| formula | symmetry | case | functional | remark | result |
|---|---|---|---|---|---|
| Heusler ZrNi2Ga | Fm-3m | (110) surface, 6.4 Å film | LDA (VWN) | doubtful | density of states within about 0.2 eV of the Fermi energy 0.550 states/eV per atom |
| Sr4RhPt | C2/c | (001) surface, 8.3 Å film | GGA-PBEsol | - | density of states within about 0.2 eV of the Fermi energy 0.545 states/eV per atom |
| Co$_2$ZnGe | P4/mmm, #123 | (110)-oriented surface, film thickness 10.0 Å | r²SCAN | - | density of states within about 0.2 eV of the Fermi energy 0.653 states/eV per atom |
| Co$_2$Pt$_2$NiAl | - | film, in (110) orientation,, approximately 8 Å thick, with Cu on the outermost Al sites | GGA-PBEsol | - | density of states within about 0.2 eV of the Fermi energy 1.254 states/eV per atom; spin polarization P close to the Fermi level -50.27 %; largest atomic spin magnetic moment 2.013 Bohr magnetons |
| ordered Ba$_{0.5}$Sr$_{1.5}$Cu | C2/m, #12 | (110)-oriented surface, film thickness 4.2 Å | r²SCAN | - | density of states within about 0.2 eV of the Fermi energy 0.842 states/eV per atom |
| ZrTaW$_2$C$_4$ | P2$_1$/m, #11 | (010)-oriented surface, film thickness 4.7 Å | r2SCAN+D3(BJ)+SOC | - | density of states within about 0.2 eV of the Fermi energy 0.426 states/eV per atom |
| IrBiSe | P2$_1$/c, #14 | (010)-oriented surface, film thickness 9.5 Å | GGA-PBEsol | - | density of states within about 0.2 eV of the Fermi energy 0.667 states/eV per atom |
| TbScGe | - | film, in (001) orientation,, approximately 8 Å thick, with Y on the outermost Tb sites | r²SCAN | - | density of states within about 0.2 eV of the Fermi energy 1.403 states/eV per atom |
| MoPt$_2$ | Immm, #71 | (110)-oriented surface, film thickness 13.5 Å | HSE | - | density of states within about 0.2 eV of the Fermi energy 0.543 states/eV per atom |
| NiAgCu5 | I4mm | (100) surface, 5.3 Å film | HSE | - | density of states within about 0.2 eV of the Fermi energy 0.298 states/eV per atom |
| Y$_3$Rh$_2$Ag | P4/mmm, #123 | (101)-oriented surface, film thickness 9.7 Å | MVS | - | density of states within about 0.2 eV of the Fermi energy 0.753 states/eV per atom |
| YZrZn$_2$ | P4/mmm, #123 | - | MS-PBEl | - | density of states within about 0.2 eV of the Fermi energy 0.783 states/eV per atom; Fermi velocity averaged over the Fermi surface 2.438 10⁵ m/s |